r2SCAN on HSE06 geometries run on wurtzite GaN (space group P63mc), Li on Ga's site next to Mn on Ga's site, charge 0, spin 1, about Cs symmetry, nucleus: Ga with 4 N at 1.92 to 2.03 Å, 3.19 Å from the atom with the most spin, mean of 2 alike (remark: the isotropic part lacks core polarization; in a test radical the isotropic part was over 25% off the all-electron value) finished: isotropic hf interaction constant a of ⁶⁹Ga = 28.7 MHz, ⁶⁹Ga anisotropic hyperfine parameter b (A∥ = a + 2b) = 2.24 MHz